DFT results

Within r2SCAN on HSE06 geometries, the O–Si complex (O_i–Si_Al) in alpha-Al2O3 [R-3c, #167] (charge 0, spin 1/2, about C1 symmetry, nucleus: Al with 6 O at 1.83 to 2.06 Å, 2.31 Å from the atom with the most spin) (remark: this charge is never the stable one; the isotropic part lacks core polarization) is found to have a ²⁷Al isotropic hyperfine coupling constant of -17.3 MHz and a b(²⁷Al) = (A_∥ − A_iso)/2 of 0.77 MHz.